Simulation summary

MACE-MPA-0 (machine-learned potential) predicts that WPt2Si3 (Pmc21) has a shear modulus (VRH average) of 85.08 GPa, a Young's modulus (Voigt–Reuss–Hill average) of 226.3 GPa, a highest phonon frequency at q = 0 for the cell used in the calculation of 364.9 cm-1, an isotropic Poisson ratio (VRH) of 0.330, a polycrystalline longitudinal sound velocity of 5.214 km s⁻¹ and a transverse elastic wave velocity in the polycrystal of 2.627 km s⁻¹.
PET-OMat-S (machine-learned potential) predicts that La2FeCoCGe2 (Cm, #8) has a shear modulus (VRH average) of 46.19 GPa, a Young's modulus (Voigt–Reuss–Hill average) of 117.2 GPa, an isotropic Poisson ratio (VRH) of 0.268, a polycrystalline longitudinal sound velocity of 4.537 km s⁻¹, a transverse elastic wave velocity in the polycrystal of 2.554 km s⁻¹ and a Debye characteristic temperature from elastic data of 320.3 K.